| Compound | Case | Functional | Remark | Result |
|---|---|---|---|---|
| slab model of the orthorhombic Pca21 HfO2 (011) surface (free-standing, 8 cation layers) | P ∥ c, 1 H2O(ads) per face and 1 H⁺ transferred (+ face → − face) per 37 Å² cell | PBEsol on r2SCAN+rVV10 geometries | not checked against measurements; the bare film is only metastable | E_ads(H2O) per cell vs. the bare slab (negative = favourable) -4.421 eV |
| unsupported (001) nanosheet comprising 6 cationic layers of t-Hf0.5Zr0.5O2 (P42/nmc) | indexed with a = 3.6 Å, b = 3.6 Å, c = 5.2 Å, alternating Hf/Zr layers, coverage of 2 H2O per 26 Å² surface cell on each side | one-shot HSE06 on r2SCAN+rVV10 orbitals and geometries | the same calculation in r2SCAN+rVV10 missed its lab check; the bare film is only metastable; it may have no barrier to the lower form; only metastable | average adsorption energy E_ads per H2O molecule, referenced to the clean slab (negative if favourable) -1.088 eV |
| a free-standing (101) film of 8 cation layers cut from polar orthorhombic (Pca21) ZrO2 | polar axis c, with 2 H2O taken up on each face and 1 × (H⁺ taken off on the positive face and H⁺ added on the negative face) per 37 Å² cell | r2SCAN+rVV10 | not checked against measurements; the bare film is only metastable | E_ads(H2O) per cell vs. the bare slab (negative = favourable) -8.361 eV |